At the PET-OMat-S (machine-learned potential) level, the (11-20) surface of AgCu (space group P3m1) (4.1 Å film) shows a γ_surf of 1.08 J/m². At the PET-OMAD-S (machine-learned potential) level, ordered PbSe₀.₅S₀.₅ (space group P4/mmm) (remark: doubtful: the cell and its end members may not have kept one structure) shows an E_mix (ref. PbS and PbSe, both Fm3̄m) of 11.04 meV per atom.